Simulation summary

a-Al2O3 with F coverage of 7.2 nm⁻², surface F atom (bonded to Al, and to Al of the adsorbate; 0.4 Å above the adsorbate-free surface's top heavy atom) beside intact adsorbed AlCl3, coverage 0.90 × 10¹⁴ cm⁻² / r2SCAN+rVV10 (remark: one small patch, and a learned potential made the glass; the surface is metastable, as it has a lower form; a bond of the surface opens) / bond length F-Al: 1.77 Å / bond length F-Al (to the adsorbate): 1.80 Å